DFT results

DFT-r2SCAN gives the Cu-Cl pair (Cu on Ru's site and Cl off-centre on a vacant Ru site) in Ru [P63/mmc] (96-site supercell, 3.68 Å apart, on lattice sites 4.27 Å apart, sharing 3 host neighbours, Cl beside 3 Ru) an excess relaxation volume of the pair over the two separated defects combined of 0.3 Å³, a maximum host-atom displacement of 0.08 Å, a q_Bader(Cu) of 0.06 e, a nearest Cu–Ru separation of 2.65 Å, an off-center displacement of Cu of 0.00 Å and a q_Bader(Cl) of -0.46 e.